HISS gives the (1 0 0) surface plane of tetragonal Co$_{3}$Pt$_{4}$Ni (I4/mmm) (9.4 Å slab) (remark: doubtful: it includes the strain energy of another functional's geometry) a surface energy of 1.71 J/m².